Formula & System & Theory & Remark & Photon energy at which the O K-edge absorption cross section first reaches 0.25 Mb [eV] & Absorption-weighted mean photon energy ⟨E⟩ at the O K edge from 528 to 548 eV [eV] & E$_{peak}$ (O K-edge XAS, peak 1 of 2) [eV] & Energy of the 2nd of 2 peaks in the O K-edge XANES [eV] \\
\hline
amorphous InGaZnO4 & O atom (of a hydroxyl; neighbours Zn at 2.00 Å (which has 4 O), In at 2.17 Å (5 O); H at 0.970 Å; 0.97 Å from the defect) at interstitial H (charge +1; as a hydroxyl; nearest metals Zn at 2.4 Å, Ga at 2.5 Å, In at 2.8 Å, In at 2.9 Å and Zn at 2.9 Å), 1 eV broadening, energy scale calibrated to ZnO's measured peak & r2SCAN with half a core hole & such values missed their lab check; a learned potential made the glass; includes a lasting rearrangement of the glass & 533.07 & 539.85 & 538.7 & 547.1 \\